Computed values

| crystal | space group | system | theory | remark | result | experimental value |
|---|---|---|---|---|---|---|
| (11-20) γ-MoC surface | - | 7.2 Å thin film | GGA-PBE | - | average DOS within approximately ±0.2 eV of the Fermi level 0.447 states/eV per atom | - |
| (10-10) L1₁-ordered PtCu surface | - | 6.3 Å thin film | LDA | - | work function φ 5.34 eV | - |
| WTeS | C2/m | isolated sheet, layer number N = 1 | PBE+D3(BJ) | - | electron affinity χ 3.44 eV | - |
| Fe2CoPt | Immm | (010) surface, 4.3 Å film | GGA-PBE | - | average distance from each atom to its closest neighbor 2.469 Å; vertical distance between the film's topmost and bottommost nuclei 2.521 Å; shortest nearest-neighbor distance 2.456 Å | - |
| Si2SnGe | Pmm2 | neutral Si vacancy (VSi) (next to 4 Ge), simulation box of 24 atoms | GGA-PBEsol | - | calculated HOMO-LUMO energy gap ΔE_HL 0.000 eV | - |
| (110) bcc Ta surface | - | 9.3 Å thin film | GGA-PBEsol | - | work function φ 4.91 eV | work function 4.8 eV (bcc, single crystal, (110) face, thermionic emission) |
| SnGe7C4 | Cm | Sb substituting for Ge (site 1 of 7), 1 in 21 | GGA-PBEsol | - | substitution energy 0.85 eV | - |
| (001) orthorhombic PtSi surface | - | 11.9 Å thin film | GGA-PBE | - | average DOS within approximately ±0.2 eV of the Fermi level 0.316 states/eV per atom | - |
| Sn2Si2S4Te3Se | - | isolated sheet | GGA-PBE | - | average distance from each atom to its closest neighbor 2.501 Å; thickness between the outermost atoms 3.283 Å; lattice constant a 7.047 Å; b-axis lattice constant 13.39 Å; Se–neighbour distance averaged over the 3 closest atoms 2.564 Å; Te–neighbour distance averaged over the 3 closest atoms 2.870 Å | - |
| L12 MnNi3 | Pm-3m | - | GGA-PBE | - | lattice constant a 3.564 Å | a = 3.593 Å (L1_2) |
| TiO2 | P3221 | (10-11) surface, 7.8 Å film | PET-MAD-S 1.6 (machine-learned potential) | - | surface energy per unit area 0.33 J/m2 | TiO2 (rutile, P42/mnm): mean surface energy 2.2 J/m² (surface enthalpy) |
| CsKAg2TiTe4 | Pma2 | - | HSE | doubtful: it includes the strain energy of another functional's geometry | formation energy referenced to the P42/mcm phases of Cs2Ag2TiTe4 and K2Ag2TiTe4 2.757 meV per atom | - |
| (0001) corundum-type In2S3 surface | - | 11.9 Å thin film | GGA-PBE | - | average distance from each atom to its closest neighbor 2.584 Å; vertical distance between the film's topmost and bottommost nuclei 9.131 Å; shortest nearest-neighbor distance 2.509 Å | - |
| Bi8O8Te3Se | C2/m | - | SevenNet-l3i5 (machine-learned potential) | - | E_form -0.92 eV atom⁻¹ | - |
| cubic CdSe | F-43m | substitutional Cu on the Cd site (CuCd), substitution level 1/16 | GGA-PBEsol | doubtful | total spin magnetic moment of the cell 0.245 Bohr magnetons; highest spin moment of any atom 0.067 Bohr magnetons | - |
| MgZnSe2 | R-3m | - | r2SCAN+rVV10 | doubtful | harmonic mean of the directional hole effective masses 0.560 m_0 | - |
| Li3InGa | - | (11-20) slab, about 9 Å thick, with aluminum in place of the outermost indium | RPBE | - | average DOS within approximately ±0.2 eV of the Fermi level 0.286 states/eV per atom | - |
| Pb2STe | P3m1 | (11-20) surface, 8.6 Å film | GGA-PBE | - | ionization potential 4.46 eV | - |
| Ag3Cr3Se2STe3 | Cm | - | GGA-PBEsol | - | highest spin moment of any atom 2.702 Bohr magnetons | - |
| SnSiO4 | I41/amd | (110) surface, 11.6 Å film | GGA-PBE | - | electron affinity χ 6.13 eV | - |
| NaSrAs | P-62m | substitutional Te on the As site (TeAs) (next to 6 Na and 3 Sr), substitution level 1/9 | PET-OMat-S (machine-learned potential) | - | substitution energy -0.47 eV | - |
| TaIrSi | Pnma | - | optB88-vdW | - | average DOS within approximately ±0.4 eV of the Fermi level 0.310 states/eV per atom | - |
| In2GaSe3 | P1 | isolated sheet, layer number N = 1 | LDA | - | cleavage energy E_cl 0.23 J/m2 | - |
| Cd3Zn2S3Se2 | R3m | - | SCAN | - | calculated lowest direct bandgap 1.582 eV | - |